Simulation summary

α-cristobalite SiO2 (101) with silanol number α_OH = 4.9 nm⁻² (single silanols), N atom (in C6H17N2OZr; bonded to 2 C and Zr; one of 2 alike) of the adsorbed product of the step O-Zr(NEtMe)3* + H2O → O-Zr(NEtMe)2(OH)* + HNEtMe (earlier: Zr(NEtMe)4 binds at O-H and loses NEtMe as HNEtMe), 0.61 nm⁻² coverage
functional: r2SCAN ΔSCF on r2SCAN+rVV10 geometries
remark: its lab check passed, but had no case like this; the product may have lower forms
E_B(N 1s) (adsorbate-free surface E_vac = 0, calibrated to one experimental line): 402.74 eV

reaction HiPr-amd* → iPr-amd* + H* on Al/Ni-terminated NiAl(110), HiPr-amd: N,N'-diisopropylacetamidine, iPr-amd: N,N'-diisopropylacetamidinate
functional: rev-vdW-DF2
remark: not checked against measurements
reaction energy with each species adsorbed separately: -0.20 eV

the gas-phase dissociative ionization e⁻ + Cu(acac)(PH3) → Cu(acac) + PH3⁺ + 2 e⁻, acac: acetylacetonato
functional: ωB97M-V//ωB97X-D3(BJ)
remark: not checked against measurements
reaction threshold energy from thermochemistry at 0 K: 11.14 eV

amorphous In-Ga-Zn oxide (In:Ga:Zn = 2:3:1), In atom (bonded to 5 O; 3.99 Å from the defect) at an O vacancy holding one H (charge +1; as H on metal; the missing O was bonded to 1 In and 2 Ga; nearest metals Ga at 1.7 Å, In at 2.0 Å, Ga at 2.8 Å, Ga at 2.9 Å and Ga at 3.3 Å)
functional: HSE06 on r2SCAN geometries
remark: such values missed their lab check, which had only other elements; a learned potential made the glass
C_Q (e²qQ/h) of ¹¹⁵In: 161 MHz